Simulation summary

A sheet of Ga6Te2SeS3 was studied in GGA-PBE (remark: doubtful), where its ionization energy equals 5.28 eV.